BiV4O20As3 [P-4]; HSE06 hybrid DFT; calculated band-gap energy (incl. SOC): 2.64 eV
Bi8Pb4TlNi4 [P21]; r2SCAN meta-GGA; crystallographic density D_x: 9.71 g/cc; decomposition energy (negative if stable): 37 meV per atom; cohesive energy: 2.95 eV per atom; N(E_F): 0.36 per eV per atom